compound & case & functional & shortest bond length Co-Co [Å] & longest bond length Co-Co [Å] & bond length Co-N (to the adsorbate) [Å] \\
\hline
pristine cobalt (0001) substrate & surface Co atom (bonded to 9 Co, and to N of the adsorbate; 0.4 Å above the adsorbate-free surface's top heavy atom) beside intact adsorbed SiMe3(NMe2), surface concentration Γ = 1.19 nm⁻² & r2SCAN+rVV10 & 2.49 & 2.64 & 2.24 \\